crystal	space group	functional	volume per atom [Å^3/atom]
In4Al4As5PSb2	P1	DFT-PBEsol	26.4